formula & symmetry & method & surface energy of the easiest face's energetically favored termination at the upper limit of the B chemical potential [J/m2] & Φ (lowest-energy face, lowest-energy termination, B-rich limit) [eV] \\
\hline
tungsten boride W4B3 & No. 12 & r²SCAN & 2.88 & 4.66 \\
orthorhombic WB & - & r²SCAN & 2.30 & 4.78 \\
tungsten boride WB4 & No. 194 & r²SCAN & 2.91 & 5.25 \\